Computed values

## amorphous InGaZnO4 (cooled at 270 K/ps), O atom (neighbours Ga at 1.92 Å (which has 4 O), Zn at 2.03 Å (4 O), Zn at 2.07 Å (3 O), In at 2.12 Å (5 O); 2.48 Å from the defect) at an O vacancy (charge 0; the missing O was bonded to 2 In and 1 Zn; nearest metals Zn at 1.7 Å, In at 1.9 Å, In at 2.4 Å, Zn at 2.9 Å and Zn at 3.1 Å), 1 eV broadening, energy scale calibrated to ZnO's measured peak
r2SCAN with a full core hole results
remark: not checked against measurements; a learned potential made the glass
σ<sub>abs</sub> at the only O K-edge peak: 1.11 Mb